ordered Ba₂.₅Sr₀.₅TaN₃ [Amm2, no. 38]
functional: DFT-r2SCAN
remark: doubtful: the cell and its end members may not have kept one structure
ΔE_mix vs. Cmcm Sr₃TaN₃ and Cmcm Ba₃TaN₃: 14.16 meV atom⁻¹